DFT results

When cubic Co$_{3}$Ni [Pm-3m] (at 4.5 GPa) is calculated with revTPSS, the mean density of states in a window of roughly ±0.2 eV centred on E$_{F}$ is 0.995 states/eV per atom, the mean Fermi speed is 3.132 10⁵ m/s, the spin polarization around the Fermi energy is -70.77 % and the largest atomic spin magnetic moment is 1.673 μB.

When rhombohedral Pb$_{2}$Ge$_{3}$ [R3m] is calculated with PET-OMAD-S (machine-learned potential), the mean atomic volume is 29.8 Å^3/atom.